Calculated properties

| formula | symmetry | theory | remark | net spin moment [μB per atom] |
|---|---|---|---|---|
| Cd14SnSe16 | Cm | DFT (r2SCAN) | - | 0.00 |
| ZnIn2Te4 | I-4 | r²SCAN+rVV10 | - | 0.00 |
| Zr2PS2 | #166 | r²SCAN+rVV10 | - | 0.00 |
| Mg4MnO5 | #87 | r²SCAN+U | - | 0.00 |
| Co4Zn2N | #65 | DFT (r2SCAN) | - | 0.75 |
| LiBiO3 | R3c | DFT (r2SCAN) | - | 0.00 |
| SnNbS2 | R-3m | r²SCAN+rVV10 | the magnetic order is undecided | 0.10 |
| Rh6In3AsS4 | #3 | hybrid DFT (HSE06) | - | 0.00 |